Computed values

Task: estimate the GGA-PBE result for NbHfSi₂O₈ (space group P2, no. 3) (uniaxial [100] strain of -2.4%).
Answer: lattice parameter along the a axis 5.140 Å, unit-cell parameter b 5.396 Å, cell length c 5.311 Å, D_calc 5.758 g/cc, nearest-neighbor distance averaged over all atoms 1.840 Å and minimum first-shell distance around Hf 2.057 Å

Task: estimate the GGA-PBE result for HfTi₂Sr₃O₉ (space group P4/mmm, no. 123) (+1.5% equibiaxial strain in (001)).
Answer: lattice parameter along the a axis 4.086 Å, cell length c 11.89 Å, D_calc 5.700 g/cc, nearest-neighbor distance averaged over all atoms 2.154 Å, minimum first-shell distance around O 1.919 Å and maximum first-shell bond length around oxygen 2.085 Å